DFT results

Calculations on the gas-phase reaction Al(N(CH3)2)2(acac) → Al(N(CH3)2)(acac) + N(CH3)2 (acac: acetylacetonate) with optB88-vdW//PBE0-D3(BJ) (remark: not checked against measurements) yield a ΔH_rxn at 298 K of 351.2 kJ/mol.
With LAK on r2SCAN geometries, we obtain for an O atom (bonded to 1 In, 1 Ga and 1 Zn; 2.93 Å from the defect) at an O vacancy holding one H (charge +1; as H on metal; the missing O was bonded to 3 Ga and 1 Zn; nearest metals Ga at 2.1 Å, Zn at 2.2 Å, Ga at 2.4 Å, Ga at 2.5 Å and Ga at 3.1 Å) in underdense amorphous InGaZnO4 of density 5.53 g/cm³ (remark: such values missed their lab check; a learned potential made the glass; the structure isn't a minimum in HSE06) a C_Q(¹⁷O) of 5.20 MHz.
With ωB97M-V/SMD//B3LYP-D4 with 12 explicit outer waters, we obtain for [Cu(OH)4]²⁻ in aqueous solution (square planar, doublet) an average total IAO charge on the outer-sphere water molecules of -0.85 e.
With scalar-relativistic PBE0, we obtain for an isolated system of one neutral technetium atom and one neutral tantalum atom (lowest-energy electronic solution found, vs. two non-interacting atoms) (remark: not checked against measurements; lacks spin-orbit coupling, which matters here) an interaction potential at an internuclear distance of 1.1 Å of 123.3 eV, an interaction potential at an internuclear distance of 1.2 Å of 71.39 eV, an interaction potential at an internuclear distance of 1.3 Å of 39.76 eV, an interaction potential at an internuclear distance of 1.4 Å of 20.42 eV, an interaction potential at an internuclear distance of 1.5 Å of 8.759 eV and an interaction potential at an internuclear distance of 1.6 Å of 1.939 eV.
With HSE, we obtain for an O atom (bonded to 2 Si at 1.63 Å with an angle of 134°; 2.9 Å into the amorphous SiO2 from the Si0.75Ge0.25/SiO2 interface at the channel's upper face) in a stack of HfO2/SiO2/Si0.75Ge0.25(001) (channel strained to Si) (remark: one small model of the interface; the alloy is an ordered stand-in) an O IAO charge (ground state) of -0.92 e.
With rev-vdW-DF2//r2SCAN+rVV10, we obtain for the reaction H(g) + Cl* → HCl(g) (abstraction by a radical) at a surface Ge atom on Ge(110) surface covered with adsorbed chlorine (1.36 nm² surface cell) (remark: r2SCAN+rVV10 missed its lab check on barriers; includes the strain of a crowded layer) an activation energy from the adsorbed state of 0.00 eV, a transition-state energy relative to the separated reactants of -0.17 eV, a reverse reaction barrier relative to the adsorbed product state of 1.89 eV and an overall reaction barrier, maximum energy rise from any state to a subsequent state, including product desorption of 0.30 eV.
With LAK on r2SCAN geometries, we obtain for an In atom (bonded to 5 O; 3.00 Å from the defect) at interstitial H (charge +1; as a hydroxyl; nearest metals Zn at 2.5 Å, Zn at 2.6 Å, In at 2.7 Å, In at 3.0 Å and Zn at 3.3 Å) in amorphous oxide with a metal composition of In:Ga:Zn = 5:1:6 (remark: such values missed their lab check, which had only other elements; a learned potential made the glass) a ¹¹⁵In quadrupole coupling C_Q (eQV_zz/h) of 354 MHz.
With r2SCAN+rVV10, we obtain for the etch step (*O)2SiF2 + CF2(g) → (*O)SiF2-CF2-*O (CF2 inserting into the Si-O back bond; once the site has reacted with 1 HF) on (101) face of low cristobalite (SiO2) bearing 4.9 F atoms per nm² (1.63 nm² surface cell) a new Si-C bond length in the product of 1.90 angstrom and a new O-C bond length in the product of 1.35 angstrom.